{"formula": "monoclinic C2 Hf8 N3", "sg": "C2/m", "xc": "r2SCAN", "DOS(E_F) [per eV per atom]": 0.37}
{"formula": "tetragonal Ag1 Au4 Pd3", "sg": "I4/mmm", "xc": "r2SCAN", "DOS(E_F) [per eV per atom]": 0.34}
{"formula": "monoclinic Bi2 Ir1 O8 Pt1", "sg": "P2/m", "xc": "r2SCAN", "DOS(E_F) [per eV per atom]": 0.17}
{"formula": "monoclinic Ga4 Mg2 Y1", "sg": "C2/c", "xc": "r2SCAN", "DOS(E_F) [per eV per atom]": 0.41}